Simulation summary

Crystal  Symmetry  System  Method  Remark  Result
4H-silicon carbide  P63mc  (Be(Si)–P(Si)) defect complex, 4H polytype, charge -1, on the Si site with 4 C at 1.88 to 1.89 Å and the Si site with 4 C at 1.89 to 1.90 Å, atom: Be with 4 C at 1.87 to 1.97 Å, part of the defect  PBEsol ΔSCF on r2SCAN geometries  such values missed their lab check, which had only other elements  Be 1s XPS chemical shift vs. Be on the Si site (q = -2) 0.47 eV
beta-Ga2O3  C2/m  Be on Ga's site next to Sn on Ga's site, charge 0, on the Ga site with 4 O at 1.84 to 1.87 Å and the Ga site with 6 O at 1.94 to 2.08 Å, atom: Be with 4 O at 1.62 to 1.91 Å, part of the defect  HSE06 ΔSCF on r2SCAN geometries  such values missed their lab check, which had only other elements  Be 1s XPS chemical shift vs. Be on the Ga site (q = -1) 0.33 eV
C  Fd-3m  As on C's site next to Be on C's site, charge -1, atom: Be with 3 C at 1.61 Å and 1 As at 1.81 Å, part of the defect  HSE06 ΔSCF on r2SCAN geometries  such values missed their lab check, which had only other elements; one k-point can split like atoms by about 0.3 eV  Be 1s XPS chemical shift vs. Be on the C site (q = -2) 1.64 eV
h-BN  P63/mmc  Be on B's site next to N on B's site, at the measured lattice, charge -1, atom: Be with 3 N at 1.54 to 1.56 Å, part of the defect  r2SCAN ΔSCF  such values missed their lab check, which had only other elements  Be 1s XPS chemical shift vs. Be on the B site (q = -1) 0.21 eV